Calculated properties

Compound  Symmetry  Case  Functional  Remark  Result
TiHf2NbO8  #25  neutral V_{O} defect (site 6 of 8), 24 atoms/cell  DFT (r2SCAN)  -  DOS near EF (about ±0.4 eV) 0.229 states/eV per atom
MgCr4S8  #166  Fe_{Cr} defect (site 2 of 2), sublattice concentration 1/8  r2SCAN+rVV10  -  DOS near EF (about ±0.4 eV) 0.415 states/eV per atom; spin polarisation in the vicinity of the Fermi level 63.44 %; net magnetic moment of the simulation cell (spin only) 20.1 μB; maximum local spin moment 2.792 μB
Sc4PdNi2Cu  #166  neutral Cu_{Sc} defect (next to 3 Cu, 4 Ni and 1 Pd), 32 atoms/cell  DFT (r2SCAN)  -  DOS near EF (about ±0.4 eV) 0.630 states/eV per atom
L12 NbIr3  -  Mo_{Ir} defect, sublattice concentration 1/24  r2SCAN+SOC  -  DOS near EF (about ±0.4 eV) 0.452 states/eV per atom
Li3BaTa4O12  #204  -  DFT (LDA)  doubtful: the average over energy may be far from the value at the Fermi level itself, and can even change the other way  DOS near EF (about ±0.4 eV) 0.137 states/eV per atom
TiCu2  #63  (100) surface, 3.9 Å slab  r2SCAN+D3(BJ)-ATM  -  DOS near EF (about ±0.4 eV) 1.037 states/eV per atom
Sc3AlO  Pm-3m  Ge substituting for Al, 1 in 8  DFT (r2SCAN)  -  DOS near EF (about ±0.4 eV) 0.673 states/eV per atom
HfTe3  P21/m  Na substituting for Hf, 1 in 8  vdW-DF3-opt1  -  DOS near EF (about ±0.4 eV) 0.382 states/eV per atom
Ti4Zr2C5  #12  Na_{Zr} defect, sublattice concentration 1/6  optB88-vdW  -  DOS near EF (about ±0.4 eV) 0.387 states/eV per atom
Na3SmBr6  #148  -  DFT (r2SCAN)  -  DOS near EF (about ±0.4 eV) 0.173 states/eV per atom; spin polarisation in the vicinity of the Fermi level 96.21 %; maximum local spin moment 5.146 μB
La2PdAgGe2  P-6m2  Au substituting for Ag, 25% Au  DFT (PBEsol)  doubtful  DOS near EF (about ±0.4 eV) 0.696 states/eV per atom
SnWSe4  P2/m  -  rSCAN  -  DOS near EF (about ±0.4 eV) 0.422 states/eV per atom
Nb4MoGe3  #15  -  hybrid DFT (HSE06)  -  DOS near EF (about ±0.4 eV) 0.460 states/eV per atom
Pt3Si  Pnma  Sb substituting for Si, 1 in 8  HSE03  -  DOS near EF (about ±0.4 eV) 0.247 states/eV per atom
Ca2Pd2Cu4P5  #139  neutral V_{Pd} defect, 26 atoms/cell  DFT (r2SCAN)  -  DOS near EF (about ±0.4 eV) 0.278 states/eV per atom
Nb3S4  #176  Ti_{Nb} defect, sublattice concentration 1/12  optB88-vdW  -  DOS near EF (about ±0.4 eV) 0.420 states/eV per atom